Simulation summary

| Compound | Symmetry | Theory | Average volume per atom [Å^3/atom] |
|---|---|---|---|
| LiGe3P3 | Pmc21, no. 26 | r²SCAN | 20.7 |